RbNaTa$_{2}$O$_{6}$ (P4/mmm, tetragonal) was studied in an optimally tuned hybrid (PBE-based, with a spin-orbit correction), where its theoretical direct–fundamental bandgap difference (optimally tuned hybrid functional) equals 0.31 eV.

Within DFT-r2SCAN, MgTa$_{2}$N$_{4}$ (R$\bar{3}$, rhombohedral) is found to have a modulus of elasticity in shear of 34 GPa and an E of 95 GPa.

Within DFT-r2SCAN, a (001)-oriented Ti$_{5}$Pt$_{2}$B$_{8}$ surface (Immm, orthorhombic) is found to have a DFT-r2SCAN adsorption energy of atomic hydrogen of -0.78 eV, an E$_{ads}$ of OH (r2SCAN) of -0.47 eV and an atomic hydrogen adsorption energy minus OH adsorption energy from the r²SCAN meta-GGA of -0.31 eV.

Ti2ON2 (P1) was studied in r2SCAN+rVV10, where its volume per atom equals 10 Å³ per atom.

Measurements on MnGe (B20, P213) find a saturation moment per atom of 0.95 μB (in a saturating field, 5 K, approximate; field-induced technical saturation above about 13 T, helimagnet, magnetization curves). manganese monogermanide (P6$_{3}$/mmc, hexagonal) was studied in DFT-r2SCAN, where its magnetization M equals 1.5 μB/atom.

Within DFT-r2SCAN, ThGe2 (Cmcm) (elements: metals) is found to have a lowest formation energy of an A$_{B}$ + B$_{A}$ antisite defect pair of 2.94 eV.

Within DFT-r2SCAN, CuCrHfS4 (Imma) is found to have a volume per atom of 19 Å³ per atom.

CaPb$_{2}$CdTe$_{2}$O$_{12}$ (P$\bar{3}$, trigonal) was studied in r2SCAN+rVV10, where its magnetization M equals 0.0 μB/atom.

Within HSEsol, Be$_{2}$GaGe$_{2}$N$_{5}$ (Cmc2$_{1}$, orthorhombic) is found to have a theoretical E$_{gap}$ of 3.8 eV.

Ra$_{5}$Hg$_{3}$Sb (I4/mmm, tetragonal) was studied in r2SCAN+D4, where its modulus of elasticity in shear equals 11 GPa and its E equals 28 GPa.

Ta$_{4}$WSe$_{2}$ (I4/mmm, tetragonal) was studied in r2SCAN+D4, where its magnetization M equals 0.0 μB/atom.

BaNi$_{2}$(AsO$_{4}$)$_{2}$ (R$\bar{3}$, rhombohedral) was studied in DFT-r2SCAN, where its magnetization M equals 0.0 μB/atom.

a (110)-oriented Mo$_{3}$Si$_{4}$ surface (I4/mmm, tetragonal) was studied in DFT-r2SCAN, where its surface energy per unit area equals 2.2 J m⁻².

a (511)-oriented Mg$_{9}$Be surface (Pmmn, orthorhombic) was studied in DFT-r2SCAN, where its surface energy per unit area equals 0.7 J m⁻².

CsIr$_{10}$Zn$_{4}$Al$_{4}$As$_{2}$ (P4/mmm, tetragonal) was studied in DFT-r2SCAN, where its theoretical E$_{gap}$ equals 0.0 eV.

CuCd2ZnS4 (I-42m) was studied in DFT-r2SCAN, where its magnetization M equals 0.0 μB/atom.

Within DFT-r2SCAN, Y2Rh6B (Fm-3m) is found to have a magnetization M of 0.0 μB/atom.

Within DFT-r2SCAN, Ba$_{13}$Au$_{14}$As$_{14}$ (P$\bar{3}$, trigonal) is found to have a formation energy of -1.0 eV per atom.

Within DFT-HSE06, KBaGaTeO$_{6}$ (F$\bar{4}$3m, cubic) is found to have a theoretical smallest direct gap of 1.20 eV.

SrMnGe (P4/nmm, tetragonal) (pair: Ge Mn) was studied in a learned potential, where its energy cost of the most favorable two-atom site exchange from a machine learning interatomic potential, in cells relaxed by that potential and not by DFT equals 2.57 eV and its energy above the parent crystal of the most favorable other chemical ordering, from a machine-learning interatomic potential in cells optimized by it and not by DFT (smallest cells, or any if clearly below the parent) equals 284 meV atom⁻¹.

Within PET-MAD, by classical dynamics, K2Ba5Nb8O26 (C2/m) (temperature: 1600) is found to have a mean CLTE, 300 K to 1600 K (MD, universal potential) of 16.8 ppm/°C.

Within DFT-r2SCAN, Cs4BaCl6 (R-3c) is found to have a magnetization M of 0.0 μB/atom.

Sc$_{4}$Nb$_{4}$F$_{27}$ (I4/mmm, tetragonal) was studied in DFT-r2SCAN, where its ρ$_{calc}$ equals 3.31 g cm⁻³, its formation energy ΔE$_{cp}$ relative to the most competing phases equals 38 meV atom⁻¹, its crystal binding energy relative to isolated atoms equals 5.53 eV per atom and its density of states at the Fermi level equals 0.05 per eV per atom.

Within DFT-PBEsol, YRu$_{5}$Al$_{7}$ (Imm2, orthorhombic) is found to have a K$_{0}$ of 164 GPa.